Computed values

1. α-Ga2O3, Fe at the Ga position (Fe_Ga), neutral, 5 unpaired electrons, 1e20 defects/cm³: r2SCAN + T-matrix and Boltzmann transport (remark: this method missed its lab check; leaves out scattering by the defect's spin or reorientation) mode-averaged phonon-defect scattering rate at ν = 1.5 THz 0.033 ns⁻¹, mode-averaged phonon-defect scattering rate at ν = 2 THz 0.11 ns⁻¹, mode-averaged phonon-defect scattering rate at ν = 3 THz 0.68 ns⁻¹, mode-averaged phonon-defect scattering rate at ν = 4 THz 2.9 ns⁻¹, mode-averaged phonon-defect scattering rate at ν = 6 THz 2.0 ns⁻¹, mode-averaged phonon-defect scattering rate at ν = 8 THz 5.2 ns⁻¹
2. 4H-SiC (space group P63mc), vacancy on Si's site, 4H polytype, quasi-cubic (k) Si site, charge +2, no free-carrier scattering, 1e20 defects/cm³: r2SCAN + T-matrix and Boltzmann transport (remark: this method missed its lab check on dopants that give free carriers; the defect's scattering is probably a little low; the change in the bonds probably reaches beyond the atoms calculated; rough, as its electronic state depends on the k-points; a lower structure may have been missed; this charge state may not be the stable one; sensitive to a small gap between the defect's levels) mode-averaged phonon-defect scattering rate at ν = 2 THz 1.6 ns⁻¹, mode-averaged phonon-defect scattering rate at ν = 3 THz 8.2 ns⁻¹, mode-averaged phonon-defect scattering rate at ν = 4 THz 27 ns⁻¹, mode-averaged phonon-defect scattering rate at ν = 6 THz 150 ns⁻¹, mode-averaged phonon-defect scattering rate at ν = 8 THz 260 ns⁻¹, mode-averaged phonon-defect scattering rate at ν = 12 THz 160 ns⁻¹
3. diamond (C), substitutional Ni atom (Ni_C), charge +1, 1 unpaired electron, no free-carrier scattering, 1e20 defects/cm³: HSE06 (partly with r2SCAN force constants) + T-matrix and Boltzmann transport (remark: the same calculation in r2SCAN missed its lab check on dopants that give free carriers; leaves out scattering by the defect's spin or reorientation; rough, as its spin state depends on the k-points; rough, as a distortion around the defect is nearly unstable) mode-averaged phonon-defect scattering rate at ν = 4 THz 35 ns⁻¹, mode-averaged phonon-defect scattering rate at ν = 6 THz 29 ns⁻¹, mode-averaged phonon-defect scattering rate at ν = 8 THz 280 ns⁻¹, mode-averaged phonon-defect scattering rate at ν = 12 THz 190 ns⁻¹, mode-averaged phonon-defect scattering rate at ν = 16 THz 170 ns⁻¹, mode-averaged phonon-defect scattering rate at ν = 24 THz 120 ns⁻¹